Calculated properties

* Co5Ni4 (I4/mmm, no. 139), neutral Co vacancy (V_Co) (next to 6 Co and 6 Ni), 27-atom host supercell: PBEsol average nearest-neighbor outward relaxation at the defect site -0.007 Å, maximum host-atom displacement Δr_max 0.021 Å
* CuAgSn8 (C222): PBEsol V/N 24.1 Å³ per atom
* Ni3In (P63/mmc), Ga substituting for In, 1 in 6: mBEEF electronic DOS in a window of about ±0.4 eV centered on the Fermi energy 0.689 states/eV per atom, spin polarization ratio near the Fermi energy -42.19 %, total spin moment ms of the cell 6.639 μB, max. atomic spin moment ms 0.428 μB
* TiRh4Zn2Ge (P4/mmm, no. 123), neutral Zn vacancy (V_Zn) (site 1 of 2), 32-atom host supercell: r2SCAN+D3(BJ) electronic DOS in a window of about ±0.4 eV centered on the Fermi energy 0.232 states/eV per atom
* HfZr2TiN4 (P3m1), (11-20) surface, 6.2 Å film: r2SCAN+SOC E_vac − EF 3.82 eV
* SnSi11 (C222, no. 21), neutral F interstitial (F_i), 24-atom host supercell: AM05 calculated energy separation between the highest filled and lowest empty states 0.000 eV
* Ti3MoNi2(110) surface (P4/mmm, no. 123), d_slab = 4.4 Å: r2SCAN E_vac − EF 4.22 eV
* Cd2ZnS2Te (P3m1, no. 156): r2SCAN+D3(BJ) (remark: doubtful: the gap is so narrow that the bands may be crossed or inverted) calculated min. direct gap 0.090 eV
* Ti3Pd3Ge2Si, (10-10)-oriented slab, film thickness ~11 Å, plane indexed on the ordered lattice: PBEsol electronic DOS in a window of about ±0.2 eV centered on the Fermi energy 0.929 states/eV per atom
* La2Y2Hf3 (Amm2): PBEsol electronic DOS in a window of about ±0.4 eV centered on the Fermi energy 1.368 states/eV per atom, energy of mixing ΔE_mix (reference states: Y4Hf3 and La4Hf3, both in space group I4/mmm) 11.07 meV/atom
* KGeO6I(11-20) surface (P312, no. 149), d_slab = 5.0 Å: r2SCAN+rVV10 calculated band gap 1.73 eV
* Ba6HfO8 (Fm-3m, no. 225), neutral interstitial Ba (Ba_i), 30-atom host supercell: r2SCAN maximum host-atom displacement Δr_max 0.077 Å